Calculated properties

[DFT (r2SCAN)] Au5AgPt2 [I4/mmm, no. 139]: density = 18.26 g/cm³, average nearest-neighbor distance ⟨dNN⟩ = 2.870 Å, lattice constant a = 5.788 Å, c = 8.051 Å, mean nearest-neighbour (NN) distance of silver for a coordination number of 12 = 2.878 Å, mean nearest-neighbour (NN) distance of gold for a coordination number of 12 = 2.878 Å
[DFT (r2SCAN)] InNiBi [F-43m]: density = 9.762 g/cm³, average nearest-neighbor distance ⟨dNN⟩ = 2.765 Å, lattice constant a = 6.384 Å, average Bi-site bond length (4 nearest neighbors) = 2.765 Å
[DFT (PBEsol)] manganese aluminum (MnAl) [P4/mmm, no. 123], at 15 GPa: density = 5.938 g/cm³, average nearest-neighbor distance ⟨dNN⟩ = 2.460 Å, min. Al–1NN distance = 2.460 Å, maximum distance from Al to its first-shell neighbors = 2.460 Å, relative volume change = -7.363 %; vs experiment: MnAl (τ (L1_0), P4/mmm) at ambient pressure: density = 5.2 g/cm³
[r²SCAN+D3(BJ)] I4BrCl [P1, no. 1]: density = 4.221 g/cm³, average nearest-neighbor distance ⟨dNN⟩ = 2.680 Å, lattice constant a = 7.218 Å, cell length b = 7.367 Å, c = 9.635 Å, average distance between each Br atom and its closest neighbour = 2.653 Å
[DFT (r2SCAN)] Cs2TeBr3Cl3 [Cm, no. 8]: density = 3.852 g/cm³, average nearest-neighbor distance ⟨dNN⟩ = 2.894 Å, lattice constant a = 10.77 Å, cell length b = 10.88 Å, c = 7.654 Å, cell angle beta (conventional cell) = 134.7 degrees
[DFT (PBEsol)] Pt2NiSc3 [P-3m1, no. 164]: density = 9.659 g/cm³, average nearest-neighbor distance ⟨dNN⟩ = 2.747 Å, lattice constant a = 4.550 Å, c = 5.597 Å, mean nearest-neighbour (NN) distance of nickel for a coordination number of 8 = 2.784 Å, mean nearest-neighbour (NN) distance of platinum for a coordination number of 8 = 2.794 Å
[DFT (r2SCAN)] OsNb11 [Immm, no. 71]: density = 9.553 g/cm³, average nearest-neighbor distance ⟨dNN⟩ = 2.801 Å, lattice constant a = 4.641 Å, cell length b = 6.566 Å, c = 13.83 Å, average Os-site bond length (8 nearest neighbors) = 2.799 Å
[DFT (r2SCAN)] Ta2ZrNbGe2 [I4mm, no. 107]: density = 10.66 g/cm³, average nearest-neighbor distance ⟨dNN⟩ = 2.737 Å, lattice constant a = 3.841 Å, c = 14.61 Å, average Nb-site bond length (5 nearest neighbors) = 2.771 Å
[DFT (r2SCAN)] Na4H2O2BrCl [Pm, no. 6]: density = 2.527 g/cm³, average nearest-neighbor distance ⟨dNN⟩ = 1.857 Å, lattice constant a = 6.129 Å, cell length b = 3.697 Å, c = 7.340 Å, cell angle beta (conventional cell) = 107.5 degrees
[DFT (PBEsol)] BiSc2O2 [I4/mmm, no. 139]: density = 6.568 g/cm³, average nearest-neighbor distance ⟨dNN⟩ = 2.326 Å, lattice constant a = 3.634 Å, c = 12.67 Å, average Sc-site bond length (4 nearest neighbors) = 2.064 Å
[DFT (r2SCAN)] CoPt3Al4 [R3]: density = 11.21 g/cm³, average nearest-neighbor distance ⟨dNN⟩ = 2.490 Å, lattice constant a = 6.817 Å, c = 8.301 Å, mean nearest-neighbour (NN) distance of platinum for a coordination number of 7 = 2.585 Å, mean nearest-neighbour (NN) distance of cobalt for a coordination number of 7 = 2.554 Å
[DFT (PBEsol)] CuP [Cmcm, no. 63]: density = 5.379 g/cm³, average nearest-neighbor distance ⟨dNN⟩ = 2.272 Å, lattice constant a = 3.731 Å, cell length b = 7.245 Å, c = 4.318 Å, average Cu-site bond length (5 nearest neighbors) = 2.351 Å
[DFT (r2SCAN)] Pd2Au2Sn [I4/mmm]: density = 14.10 g/cm³, average nearest-neighbor distance ⟨dNN⟩ = 2.787 Å, lattice constant a = 3.359 Å, c = 15.15 Å, average Sn-site bond length (8 nearest neighbors) = 2.775 Å
[DFT (r2SCAN)] AlCuHf [Immm, no. 71]: density = 9.132 g/cm³, average nearest-neighbor distance ⟨dNN⟩ = 2.584 Å, lattice constant a = 4.214 Å, cell length b = 6.170 Å, c = 7.527 Å, average Al-site bond length (11 nearest neighbors) = 2.833 Å
[hybrid DFT (HSE06)] NaAlNH [P63mc]: density = 2.390 g/cm³, average nearest-neighbor distance ⟨dNN⟩ = 1.875 Å, lattice constant a = 3.123 Å, c = 10.69 Å, average N-site bond length (3 nearest neighbors) = 1.878 Å
[r²SCAN+D3(BJ)] CdCa2Br6 [C2/m, no. 12]: density = 3.976 g/cm³, average nearest-neighbor distance ⟨dNN⟩ = 2.834 Å, lattice constant a = 14.49 Å, cell length b = 4.141 Å, c = 9.560 Å, cell angle beta (conventional cell) = 101.9 degrees
[DFT (r2SCAN)] LaSrNO [R3m, no. 160]: density = 5.869 g/cm³, average nearest-neighbor distance ⟨dNN⟩ = 2.543 Å, mean nearest-neighbour (NN) distance of strontium for a coordination number of 6 = 2.686 Å
[DFT (r2SCAN)] Sn2SSe [R-3m, no. 166]: density = 5.598 g/cm³, average nearest-neighbor distance ⟨dNN⟩ = 2.937 Å, lattice constant a = 4.184 Å, c = 20.45 Å, average Sn-site bond length (6 nearest neighbors) = 2.957 Å
[DFT (r2SCAN)] Sn2HgMgAs2P2 [C2, no. 5]: density = 5.269 g/cm³, average nearest-neighbor distance ⟨dNN⟩ = 2.560 Å, lattice constant a = 8.476 Å, cell length b = 11.78 Å, c = 5.964 Å, cell angle beta (conventional cell) = 134.5 degrees
[DFT (r2SCAN)] alumina (Al2O3) [C2/m, no. 12]: density = 3.742 g/cm³, average nearest-neighbor distance ⟨dNN⟩ = 1.802 Å, lattice constant a = 13.73 Å, cell length b = 2.895 Å, c = 7.155 Å, cell angle beta (conventional cell) = 107.4 degrees; vs experiment: Al2O3 (α (corundum), R-3c): density = 3.97 g/cm³ (298 K)
[r²SCAN+D3(BJ)] In2Se5S [P1, no. 1]: density = 4.861 g/cm³, average nearest-neighbor distance ⟨dNN⟩ = 2.431 Å, lattice constant a = 4.037 Å, cell length b = 6.898 Å, c = 8.908 Å, mean nearest-neighbour (NN) distance of selenium for a coordination number of 2 = 2.472 Å
[HSE06+D3] LuAlBr6 [C2]: density = 4.461 g/cm³, average nearest-neighbor distance ⟨dNN⟩ = 2.541 Å, lattice constant a = 6.720 Å, cell length b = 11.64 Å, c = 6.850 Å, cell angle beta (conventional cell) = 108.8 degrees
[DFT (r2SCAN)] AgCuY2C [P4/mmm, no. 123]: density = 6.358 g/cm³, average nearest-neighbor distance ⟨dNN⟩ = 2.385 Å, lattice constant a = 4.972 Å, c = 3.817 Å, average Cu-site bond length (2 nearest neighbors) = 1.909 Å
[DFT (r2SCAN)] AlGaIn2P4 [Cm, no. 8]: density = 4.063 g/cm³, average nearest-neighbor distance ⟨dNN⟩ = 2.411 Å, lattice constant a = 13.37 Å, cell length b = 4.019 Å, c = 6.956 Å, cell angle beta (conventional cell) = 100.0 degrees